Computed values

compound	space group	case	functional	remark	result
HfO2	Pca21	N on O's site, on the O site with 3 Hf neighbours at a mean 2.10 Å, net spin 1 μB at charge +2 and 0 μB at charge +1, in a metastable form at charge +2	DFT (r2SCAN)	such values missed their lab check	energy of the effective phonon mode at charge +2, 1D configuration coordinate for the +2/+1 transition 30 meV; relaxation energy in charge state +1, from the equilibrium geometry of charge state +2 1.34 eV; Huang–Rhys factor for lattice relaxation after the charge-state change +2 → +1, evaluated in charge state +1 37; energy of the effective phonon mode at charge +1, 1D configuration coordinate for the +2/+1 transition 32 meV; emission linewidth at 0 K for electron capture by the +2 charge state 0.55 eV
anatase TiO2	I41/amd	Cu on Ti's site, net spin 3 μB at charge 0 and 2 μB at charge -1	DFT (r2SCAN)	the same atoms are lower as another defect; such values missed their lab check	energy of the effective phonon mode at charge 0, 1D configuration coordinate for the 0/-1 transition 32 meV; relaxation energy in charge state -1, from the equilibrium geometry of charge state 0 0.91 eV; Huang–Rhys factor for lattice relaxation after the charge-state change 0 → -1, evaluated in charge state -1 20; energy of the effective phonon mode at charge -1, 1D configuration coordinate for the 0/-1 transition 38 meV; emission linewidth at 0 K for electron capture by the 0 charge state 0.51 eV
cubic Sc2O3	Ia-3	Al on Sc's site, on the Sc site with 6 O neighbours at a mean 2.12 Å, net spin 1 μB at charge +1 and 0 μB at charge 0, in a metastable form at charge 0	hybrid DFT (HSE06)	such values missed their lab check	energy of the effective phonon mode at charge +1, 1D configuration coordinate for the +1/0 transition 38 meV; relaxation energy in charge state 0, from the equilibrium geometry of charge state +1 1.40 eV; Huang–Rhys factor for lattice relaxation after the charge-state change +1 → 0, evaluated in charge state 0 32; energy of the effective phonon mode at charge 0, 1D configuration coordinate for the +1/0 transition 39 meV; emission linewidth at 0 K for electron capture by the +1 charge state 0.58 eV
fluorite calcium fluoride	-	O_{F}, spin magnetic moments of 1 and 0 μB in charge states +2 and +1, respectively	DFT (r2SCAN)	one charge would lose its carrier to a band; such values missed their lab check	energy of the effective phonon mode at charge +2, 1D configuration coordinate for the +2/+1 transition 27 meV; relaxation energy in charge state +1, from the equilibrium geometry of charge state +2 2.29 eV; Huang–Rhys factor for lattice relaxation after the charge-state change +2 → +1, evaluated in charge state +1 68; energy of the effective phonon mode at charge +1, 1D configuration coordinate for the +2/+1 transition 30 meV; emission linewidth at 0 K for electron capture by the +2 charge state 0.74 eV
rhombohedral lanthanum aluminate	R-3c	Vac_{Al}, spin magnetic moments of 0 and 1 μB in charge states -1 and -2, respectively	DD-r²SCAN	one charge is never the lowest (negative U); one vibration describes it poorly; such values missed their lab check	energy of the effective phonon mode at charge -1, 1D configuration coordinate for the -1/-2 transition 86 meV; energy of the effective phonon mode at charge -2, 1D configuration coordinate for the -1/-2 transition 41 meV
monoclinic zirconia	P21/c	Sr_{Zr}, total spin moment of 2 μB in the +2 charge state and 1 μB in the +1 charge state, with a metastable structure in the +1 charge state	DFT (r2SCAN)	the same atoms are lower as another defect; one charge would lose its carrier to a band; such values missed their lab check	energy of the effective phonon mode at charge +2, 1D configuration coordinate for the +2/+1 transition 20 meV; relaxation energy in charge state +1, from the equilibrium geometry of charge state +2 0.55 eV; Huang–Rhys factor for lattice relaxation after the charge-state change +2 → +1, evaluated in charge state +1 10; energy of the effective phonon mode at charge +1, 1D configuration coordinate for the +2/+1 transition 41 meV; emission linewidth at 0 K for electron capture by the +2 charge state 0.50 eV
wurtzite zinc oxide	-	Te_{O}, spin magnetic moments of 0 and 1 μB in charge states +6 and +5, respectively	DFT (r2SCAN)	the same atoms are lower as another defect; it has rearranged away from the named sites; one charge is never the lowest (negative U); an unsure charge correction; one vibration describes it poorly; such values missed their lab check	energy of the effective phonon mode at charge +6, 1D configuration coordinate for the +6/+5 transition 18 meV; energy of the effective phonon mode at charge +5, 1D configuration coordinate for the +6/+5 transition 19 meV
HfSiO4	I41/amd	Co on Hf's site, net spin 6 μB at charge +1 and 5 μB at charge 0	DFT (r2SCAN)	the same atoms are lower as another defect; the spin is unsure; one charge would lose its carrier to a band; depends on the cell's size; such values missed their lab check	energy of the effective phonon mode at charge +1, 1D configuration coordinate for the +1/0 transition 30 meV; relaxation energy in charge state 0, from the equilibrium geometry of charge state +1 0.34 eV; Huang–Rhys factor for lattice relaxation after the charge-state change +1 → 0, evaluated in charge state 0 4.1; energy of the effective phonon mode at charge 0, 1D configuration coordinate for the +1/0 transition 36 meV; emission linewidth at 0 K for electron capture by the +1 charge state 0.41 eV
wurtzite GaN	P63mc	Be on Ga's site next to Mg on Ga's site, net spin 1 μB at charge -1 and 0 μB at charge -2	DD-r²SCAN	the pair isn't bound at some charges; such values missed their lab check	energy of the effective phonon mode at charge -1, 1D configuration coordinate for the -1/-2 transition 42 meV; relaxation energy in charge state -2, from the equilibrium geometry of charge state -1 0.75 eV; Huang–Rhys factor for lattice relaxation after the charge-state change -1 → -2, evaluated in charge state -2 14; energy of the effective phonon mode at charge -2, 1D configuration coordinate for the -1/-2 transition 49 meV; emission linewidth at 0 K for electron capture by the -1 charge state 0.49 eV
bixbyite In2O3	Ia-3	Br on O's site, net spin 1 μB at charge +2 and 0 μB at charge +1	hybrid DFT (HSE06)	such values missed their lab check	energy of the effective phonon mode at charge +2, 1D configuration coordinate for the +2/+1 transition 18 meV; relaxation energy in charge state +1, from the equilibrium geometry of charge state +2 1.29 eV; Huang–Rhys factor for lattice relaxation after the charge-state change +2 → +1, evaluated in charge state +1 52; energy of the effective phonon mode at charge +1, 1D configuration coordinate for the +2/+1 transition 22 meV; emission linewidth at 0 K for electron capture by the +2 charge state 0.46 eV
InGaZnO4	P2/m	Mg on Zn's site next to interstitial F, with its cations ordered, net spin 2 μB at charge +1 and 1 μB at charge 0, in a metastable form at charge 0	HISS	the same atoms are lower as another defect; the spin is unsure; such values missed their lab check	energy of the effective phonon mode at charge +1, 1D configuration coordinate for the +1/0 transition 25 meV; relaxation energy in charge state 0, from the equilibrium geometry of charge state +1 1.45 eV; Huang–Rhys factor for lattice relaxation after the charge-state change +1 → 0, evaluated in charge state 0 51; energy of the effective phonon mode at charge 0, 1D configuration coordinate for the +1/0 transition 25 meV; emission linewidth at 0 K for electron capture by the +1 charge state 0.49 eV
c-silicon	-	Pt_{i}, spin magnetic moments of 1 and 0 μB in charge states +1 and 0, respectively	HISS	such values missed their lab check	energy of the effective phonon mode at charge +1, 1D configuration coordinate for the +1/0 transition 18 meV; relaxation energy in charge state 0, from the equilibrium geometry of charge state +1 0.17 eV; Huang–Rhys factor for lattice relaxation after the charge-state change +1 → 0, evaluated in charge state 0 9.5; energy of the effective phonon mode at charge 0, 1D configuration coordinate for the +1/0 transition 18 meV; emission linewidth at 0 K for electron capture by the +1 charge state 0.13 eV
ceria (CeO2)	Fm-3m	Sc on Ce's site, net spin 2 μB at charge +1 and 1 μB at charge 0	DFT (r2SCAN)	the same atoms are lower as another defect; such values missed their lab check	energy of the effective phonon mode at charge +1, 1D configuration coordinate for the +1/0 transition 25 meV; relaxation energy in charge state 0, from the equilibrium geometry of charge state +1 0.97 eV; Huang–Rhys factor for lattice relaxation after the charge-state change +1 → 0, evaluated in charge state 0 28; energy of the effective phonon mode at charge 0, 1D configuration coordinate for the +1/0 transition 31 meV
zinc-blende ZnS	-	P_{S}, spin magnetic moments of 0 and 1 μB in charge states +3 and +2, respectively	DFT (r2SCAN)	it has rearranged away from the named sites; one charge is never the lowest (negative U); one vibration describes it poorly; one charge would lose its carrier to a band; such values missed their lab check	energy of the effective phonon mode at charge +3, 1D configuration coordinate for the +3/+2 transition 30 meV; Huang–Rhys factor for lattice relaxation after the charge-state change +3 → +2, evaluated in charge state +2 100; energy of the effective phonon mode at charge +2, 1D configuration coordinate for the +3/+2 transition 22 meV; emission linewidth at 0 K for electron capture by the +3 charge state 0.34 eV
β-Si3N4	P63/m	Hf on Si's site next to interstitial O, net spin 1 μB at charge -1 and 0 μB at charge -2, in a metastable form at charge -1	DFT (r2SCAN)	one charge is never the lowest (negative U); such values missed their lab check	energy of the effective phonon mode at charge -1, 1D configuration coordinate for the -1/-2 transition 49 meV; relaxation energy in charge state -2, from the equilibrium geometry of charge state -1 0.88 eV; Huang–Rhys factor for lattice relaxation after the charge-state change -1 → -2, evaluated in charge state -2 14; energy of the effective phonon mode at charge -2, 1D configuration coordinate for the -1/-2 transition 55 meV; emission linewidth at 0 K for electron capture by the -1 charge state 0.60 eV
carbon	Fd-3m	Mg_{C}, spin magnetic moments of 1 and 0 μB in charge states -1 and -2, respectively	DFT (r2SCAN)	such values missed their lab check	energy of the effective phonon mode at charge -1, 1D configuration coordinate for the -1/-2 transition 97 meV; relaxation energy in charge state -2, from the equilibrium geometry of charge state -1 0.04 eV; Huang–Rhys factor for lattice relaxation after the charge-state change -1 → -2, evaluated in charge state -2 0.44; energy of the effective phonon mode at charge -2, 1D configuration coordinate for the -1/-2 transition 98 meV; emission linewidth at 0 K for electron capture by the -1 charge state 0.15 eV
zinc-blende gallium arsenide	F-43m	Cu_{Ga}-H_{i} associate, spin magnetic moments of 1 and 0 μB in charge states 0 and -1, respectively	hybrid DFT (HSE06)	such values missed their lab check	energy of the effective phonon mode at charge 0, 1D configuration coordinate for the 0/-1 transition 12 meV; relaxation energy in charge state -1, from the equilibrium geometry of charge state 0 0.09 eV; Huang–Rhys factor for lattice relaxation after the charge-state change 0 → -1, evaluated in charge state -1 6.2; energy of the effective phonon mode at charge -1, 1D configuration coordinate for the 0/-1 transition 14 meV; emission linewidth at 0 K for electron capture by the 0 charge state 0.10 eV
diamond-cubic Ge	Fd-3m	Ga on Ge's site next to In on Ge's site, net spin 0 μB at charge 0 and 1 μB at charge -1	hybrid DFT (HSE06)	the pair isn't bound at some charges; such values missed their lab check	energy of the effective phonon mode at charge 0, 1D configuration coordinate for the 0/-1 transition 13 meV; relaxation energy in charge state -1, from the equilibrium geometry of charge state 0 0.16 eV; Huang–Rhys factor for lattice relaxation after the charge-state change 0 → -1, evaluated in charge state -1 8.5; energy of the effective phonon mode at charge -1, 1D configuration coordinate for the 0/-1 transition 19 meV; emission linewidth at 0 K for electron capture by the 0 charge state 0.13 eV
monoclinic gallium oxide	-	F_{O}-Vac_{Ga} associate, with the Ga site 4-coordinated by O (⟨d⟩ = 1.84 Å) and the O site 3-coordinated by Ga (⟨d⟩ = 1.91 Å), net spin moment 3 μ_B at q = +1, 2 μ_B at q = 0, q = +1 metastable	DFT (r2SCAN)	one charge would lose its carrier to a band; such values missed their lab check	energy of the effective phonon mode at charge +1, 1D configuration coordinate for the +1/0 transition 24 meV; relaxation energy in charge state 0, from the equilibrium geometry of charge state +1 0.70 eV; Huang–Rhys factor for lattice relaxation after the charge-state change +1 → 0, evaluated in charge state 0 16; energy of the effective phonon mode at charge 0, 1D configuration coordinate for the +1/0 transition 33 meV; emission linewidth at 0 K for electron capture by the +1 charge state 0.41 eV